Calculated properties

RPBE on r²SCAN geometries predicts that Ag substituting for Ta in amorphous Ta₄N (averaged over the different sites) (remark: not checked against measurements; a learned potential made the glass; sites were chosen for an easy hop of the host's atom) has an energy gained on bringing a Ta vacancy from far away to a neighbouring site of 0.20 eV. RPBE on r²SCAN geometries predicts that Pd substituting for Ta in amorphous Ta₅₀Si₂₀N₃₀ (averaged over the different sites) (remark: not checked against measurements; a learned potential made the glass; sites were chosen for an easy hop of the host's atom) has an energy gained on bringing a Ta vacancy from far away to a neighbouring site of 0.16 eV, a hopping barrier to a neighbouring vacant Ta site of 0.50 eV and a vacancy-hop activation energy relative to Ta self-diffusion (migration barrier difference minus binding energy) of -1.27 eV. DFT (r2SCAN) predicts that Mo substituting for Ta in amorphous Ta₅₀C₂₅N₂₅ (averaged over the different sites) (remark: not checked against measurements; a learned potential made the glass; sites were chosen for an easy hop of the host's atom) has an energy gained on bringing a Ta vacancy from far away to a neighbouring site of -0.19 eV. DFT (r2SCAN) predicts that Mo substituting for Ta in amorphous Ru₅₀Ta₅₀ (averaged over the different sites) (remark: not checked against measurements; a learned potential made the glass; only 2 sites gave a value; sites were chosen for an easy hop of the host's atom) has an energy gained on bringing a Ta vacancy from far away to a neighbouring site of -0.07 eV and a hopping barrier to a neighbouring vacant Ta site of 1.08 eV. RPBE on r²SCAN geometries gives Cu substituting for Ta in amorphous Ta₄₀W₃₅Si₂₅ (averaged over the different sites) (remark: not checked against measurements; a learned potential made the glass; only 1 site gave a value; sites were chosen for an easy hop of the host's atom) an energy gained on bringing a Ta vacancy from far away to a neighbouring site of 0.04 eV, a hopping barrier to a neighbouring vacant Ta site of 0.38 eV and a vacancy-hop activation energy relative to Ta self-diffusion (migration barrier difference minus binding energy) of -0.08 eV. PBEsol on r²SCAN geometries predicts that P substituting for Ta in amorphous Ta₂N (averaged over the different sites) (remark: not checked against measurements; a learned potential made the glass; some hops differ from the host atom's; only 1 site gave a value; sites were chosen for an easy hop of the host's atom) has an energy gained on bringing a Ta vacancy from far away to a neighbouring site of 0.33 eV and a vacancy-hop activation energy relative to Ta self-diffusion (migration barrier difference minus binding energy) of -0.54 eV. PBEsol on r²SCAN geometries gives Si substituting for Ta in amorphous TaC (averaged over the different sites) (remark: not checked against measurements; a learned potential made the glass; some hops differ from the host atom's; only 2 sites gave a value; sites were chosen for an easy hop of the host's atom) an energy gained on bringing a Ta vacancy from far away to a neighbouring site of 0.42 eV and a vacancy-hop activation energy relative to Ta self-diffusion (migration barrier difference minus binding energy) of -1.75 eV. RPBE on r²SCAN geometries gives Pd substituting for Ta in amorphous Ta₃₆Si₁₄N₅₀ (averaged over the different sites) (remark: not checked against measurements; a learned potential made the glass; the glass settled further at some sites; some hops differ from the host atom's; only 1 site gave a value; sites were chosen for an easy hop of the host's atom) an energy gained on bringing a Ta vacancy from far away to a neighbouring site of -0.75 eV and a vacancy-hop activation energy relative to Ta self-diffusion (migration barrier difference minus binding energy) of -0.01 eV. DFT (r2SCAN) gives Rh substituting for Ta in amorphous Ta₅₀N₃₂O₁₈ (averaged over the different sites) (remark: not checked against measurements; a learned potential made the glass; some hops differ from the host atom's; sites were chosen for an easy hop of the host's atom) an energy gained on bringing a Ta vacancy from far away to a neighbouring site of -0.15 eV. RPBE on r²SCAN geometries gives W substituting for Ta in amorphous Ru₅₀Ta₅₀ (averaged over the different sites) (remark: not checked against measurements; a learned potential made the glass; only 1 site gave a value; sites were chosen for an easy hop of the host's atom) an energy gained on bringing a Ta vacancy from far away to a neighbouring site of -0.02 eV. DFT (r2SCAN) gives Be substituting for Ta in amorphous TaN (averaged over the different sites) (remark: not checked against measurements; a learned potential made the glass; some hops don't start from their lowest state; some hops differ from the host atom's; only 2 sites gave a value; sites were chosen for an easy hop of the host's atom) an energy gained on bringing a Ta vacancy from far away to a neighbouring site of 0.40 eV and a vacancy-hop activation energy relative to Ta self-diffusion (migration barrier difference minus binding energy) of -1.19 eV. PBEsol on r²SCAN geometries gives Ag on Ta's site in amorphous Ta75Si25 (mean over sites) (remark: not checked against measurements; a learned potential made the glass; sites were chosen for an easy hop of the host's atom) an energy gained on bringing a Ta vacancy from far away to a neighbouring site of 0.31 eV, a hopping barrier to a neighbouring vacant Ta site of 0.36 eV and a vacancy-hop activation energy relative to Ta self-diffusion (migration barrier difference minus binding energy) of -0.36 eV. DFT (r2SCAN) gives Sn on Ta's site in amorphous Ta2N (mean over sites) (remark: not checked against measurements; a learned potential made the glass; only 1 site gave a value; sites were chosen for an easy hop of the host's atom) an energy gained on bringing a Ta vacancy from far away to a neighbouring site of 0.96 eV, a hopping barrier to a neighbouring vacant Ta site of 0.39 eV and a vacancy-hop activation energy relative to Ta self-diffusion (migration barrier difference minus binding energy) of -1.29 eV. PBEsol on r²SCAN geometries predicts that Re substituting for Ta in amorphous Ta₂N (averaged over the different sites) (remark: not checked against measurements; a learned potential made the glass; sites were chosen for an easy hop of the host's atom) has an energy gained on bringing a Ta vacancy from far away to a neighbouring site of -0.15 eV, a hopping barrier to a neighbouring vacant Ta site of 0.45 eV and a vacancy-hop activation energy relative to Ta self-diffusion (migration barrier difference minus binding energy) of -0.08 eV. PBEsol on r²SCAN geometries predicts that Ti substituting for Ta in amorphous Ta₅₀N₃₂O₁₈ (averaged over the different sites) (remark: not checked against measurements; a learned potential made the glass; sites were chosen for an easy hop of the host's atom) has an energy gained on bringing a Ta vacancy from far away to a neighbouring site of 0.01 eV, a hopping barrier to a neighbouring vacant Ta site of 1.13 eV and a vacancy-hop activation energy relative to Ta self-diffusion (migration barrier difference minus binding energy) of -0.35 eV. RPBE on r²SCAN geometries predicts that Al substituting for Ta in amorphous Ta₄₀W₃₅Si₂₅ (averaged over the different sites) (remark: not checked against measurements; a learned potential made the glass; only 2 sites gave a value; sites were chosen for an easy hop of the host's atom) has an energy gained on bringing a Ta vacancy from far away to a neighbouring site of 0.06 eV, a hopping barrier to a neighbouring vacant Ta site of 0.08 eV and a vacancy-hop activation energy relative to Ta self-diffusion (migration barrier difference minus binding energy) of -0.82 eV. DFT (r2SCAN) predicts that Al substituting for Ta in amorphous TaB₂ (averaged over the different sites) (remark: not checked against measurements; a learned potential made the glass; sites were chosen for an easy hop of the host's atom) has an energy gained on bringing a Ta vacancy from far away to a neighbouring site of 0.10 eV, a hopping barrier to a neighbouring vacant Ta site of 0.63 eV and a vacancy-hop activation energy relative to Ta self-diffusion (migration barrier difference minus binding energy) of -1.36 eV. PBEsol on r²SCAN geometries predicts that Au substituting for Ta in amorphous TaC (averaged over the different sites) (remark: not checked against measurements; a learned potential made the glass; some hops differ from the host atom's; some hops don't start from their lowest state; sites were chosen for an easy hop of the host's atom) has an energy gained on bringing a Ta vacancy from far away to a neighbouring site of 0.75 eV. PBEsol on r²SCAN geometries predicts that Ag substituting for Ta in amorphous TaB₂ (averaged over the different sites) (remark: not checked against measurements; a learned potential made the glass; some hops differ from the host atom's; sites were chosen for an easy hop of the host's atom) has an energy gained on bringing a Ta vacancy from far away to a neighbouring site of 0.47 eV. DFT (r2SCAN) gives Sn substituting for Ta in amorphous Ta₇₅Si₂₅ (averaged over the different sites) (remark: not checked against measurements; a learned potential made the glass; only 2 sites gave a value; sites were chosen for an easy hop of the host's atom) an energy gained on bringing a Ta vacancy from far away to a neighbouring site of 0.28 eV. DFT (r2SCAN) predicts that W substituting for Ta in amorphous Cu₅₀Ta₅₀ (averaged over the different sites) (remark: not checked against measurements; a learned potential made the glass; some hops don't start from their lowest state; only 2 sites gave a value; sites were chosen for an easy hop of the host's atom) has an energy gained on bringing a Ta vacancy from far away to a neighbouring site of -0.38 eV and a hopping barrier to a neighbouring vacant Ta site of 0.77 eV. DFT (r2SCAN) gives Na substituting for Ta in amorphous Ta₅₀Si₂₀N₃₀ (averaged over the different sites) (remark: not checked against measurements; a learned potential made the glass; some hops differ from the host atom's; sites were chosen for an easy hop of the host's atom) an energy gained on bringing a Ta vacancy from far away to a neighbouring site of 0.51 eV. DFT (r2SCAN) predicts that In substituting for Ta in amorphous Ta₃₆Si₁₄N₅₀ (averaged over the different sites) (remark: not checked against measurements; a learned potential made the glass; some hops differ from the host atom's; only 1 site gave a value; sites were chosen for an easy hop of the host's atom) has an energy gained on bringing a Ta vacancy from far away to a neighbouring site of 0.86 eV. DFT (r2SCAN) gives Zn substituting for Ta in amorphous TaN (averaged over the different sites) (remark: not checked against measurements; a learned potential made the glass; some hops differ from the host atom's; only 2 sites gave a value; sites were chosen for an easy hop of the host's atom) an energy gained on bringing a Ta vacancy from far away to a neighbouring site of -0.04 eV.